{"formula": "UFe2P2", "sg": "P4/nmm", "case": "(001) biaxial strain, ε = +0.5%", "xc": "optB86b-vdW", "magnetic moment [μB per atom]": 0.06}
{"formula": "MnFe5PtCo", "sg": "Amm2", "case": "at a pressure of 5 GPa", "xc": "DFT (PBEsol)", "V/N [Å³/atom]": 11.5}